Simulation summary

Q: What does HISS give for ordered InP0.6As0.4 (C2)?
A: The volume is 26.2 Å³/atom.